Within HSE06 ΔSCF on r2SCAN+rVV10 geometries, a C atom (in C6H14O2Ti; bonded to 3 H and C; 2.4 Å above the adsorbate-free surface's top heavy atom; one of 2 alike) of the adsorbed product of the step O-H* + O-Ti(OiPr)3* → (O)2Ti(OiPr)2* + iPrOH (earlier: Ti(OiPr)4 binds at O-H and loses OiPr as iPrOH) on hydroxylated (-111) surface of monoclinic HfO2 with 2.3 terminal and 2.3 bridging OH groups per nm² (at a coverage of 0.76/nm²) (remark: its lab check passed, but had no case like this; the product may have lower forms) is found to have a C 1s core ionization energy (relative to the vacuum level of the surface with no adsorbate, calibrated using one experimental peak) of 289.43 eV. Within r2SCAN ΔSCF on r2SCAN+rVV10 geometries, a C atom (bonded to 2 H and 2 C; one of 5 alike) of intact adsorbed (1,5-cyclooctadiene)(ethylcyclopentadienyl)iridium on bare Ir(111) (coverage 0.63 per nm²) (remark: its lab check passed, but had no case like this; partly dissociated, with a bond stretched by over 18%) is found to have a C 1s binding energy (referenced to the Fermi level, calibrated to one measured line) of 284.08 eV. A C atom (in C10H10LaO3; bonded to H and 2 C; C-C 1.38 to 1.42 Å) of the adsorbed product of the step O-La(C5H5)2* + O3 → O-La(C5H5)(C5H5O3)* (earlier: LaCp3 binds at O-H and loses Cp as CpH) on (101) face of alpha-cristobalite SiO2 carrying 4.9 hydroxyls per square nanometre as single silanols (at a coverage of 0.61/nm²) was studied in PBEsol ΔSCF on r2SCAN+rVV10 geometries (remark: its lab check passed, but had no case like this; the product may have lower forms; less sure, as electrons probably drifted into a level that the hole pulls down), where its C 1s core ionization energy (relative to the vacuum level of the surface with no adsorbate, calibrated using one experimental peak) equals 289.89 eV. Within HSE06 ΔSCF on r2SCAN+rVV10 geometries, a C atom (in a molecule with no bond to the surface; bonded to H, 2 C and Hf; one of 5 alike) of intact adsorbed HfCp(NMe2)3 on β-Si3N4(0001) surface with 6.0 NH2 and 6.0 NH groups per nm² (at a coverage of 0.67/nm²) (remark: its lab check passed, but had no case like this) is found to have a C 1s core ionization energy (relative to the vacuum level of the surface with no adsorbate, calibrated using one experimental peak) of 289.24 eV.